DFT results

r²SCAN gives a ZnSrPF(101) slab (P4/nmm) (Sr termination above ZnF) a calculated E_gap at the surface of 1.19 eV.
r²SCAN predicts that a MnSi2(001) slab (P4/mmm) (Si termination above Mn) has a directionally averaged tensile surface stress of 1.5 N/m.
HSE06 predicts that an AlSiCN(11-20) slab (P3m1) (AlSiCN termination above AlSiCN, from the bulk band edges) has an electron affinity (EA) of 1.76 eV.
r²SCAN with HSE06 band edges predicts that interstitial S in CdMg2S3 (Fdd2) has a ZPL of the conduction-band-to-defect transition (initial charge state +1) of 2.92 eV, a relaxation energy E_rel (electron capture, initial charge +1) of 0.48 eV, a mean phonon energy ħω for electron capture at q = +1 of 39 meV, a lower-bound Huang-Rhys factor for capture of an electron by the defect with charge +1 of 12.3, a classical barrier for nonradiative electron capture in the +1 charge state of 3.15 eV and a vertical emission energy for radiative electron capture by the +1 state of 2.45 eV.
r²SCAN gives a CrB-type NbB(001) slab (NbB termination above NbB) an E_vac − E_F of 3.41 eV. Experiment gives NbB (Cmcm) a work function of 3.61 eV (298 K).
r²SCAN predicts that a Cu2SiS3(100) slab (Cmc21) (CuS termination above SiS) has a displacement of surface copper atoms away from the middle of the slab of -0.57 Å and a displacement of surface sulfur atoms away from the middle of the slab of 0.07 Å.
r²SCAN gives a TiGaLaO5(11-2) slab (C2/c) (O termination above O and O, from the bulk band edges) an electron affinity (EA) of 3.19 eV.
HSE06 predicts that Mg on the Al site complexed with Be on the Al site in wurtzite AlN (P63mc) has an ε(+/0) − E_v of 0.06 eV, an E_c − ε(+/0) of 5.54 eV, an ε(0/-) − E_v of 0.76 eV, an E_c − ε(0/-) of 4.84 eV, an ε(-/2-) − E_v of 1.65 eV and an E_c − ε(-/2-) of 3.95 eV.
HSE06 gives an AlGaCu2Se2S2(110) slab (C2) (Cu termination above S, Cu, Se and Al, from the bulk band edges) an electron affinity (EA) of 3.66 eV.
r²SCAN gives a Mn2K3O8(10-11) slab (R-3m) (K termination above K and O and, on the other side, K termination above O) a mean surface energy γ of 0.29 J/m^2 and a mean direction-averaged surface stress (tensile positive) of 0.1 N/m.
r²SCAN+rVV10 with HSE06 band edges gives F on the Te site in Nb2SiTe4 (P21/c) (on the 4e position, fractional coordinates 0.38, 0.52, 0.62) an ε(0/-) − E_v of 0.27 eV and an E_c − ε(0/-) of 0.10 eV.
r²SCAN+rVV10 gives a B1 PbTe(210) slab (half a plane of PbTe termination above PbTe) a directionally averaged tensile surface stress of 0.3 N/m.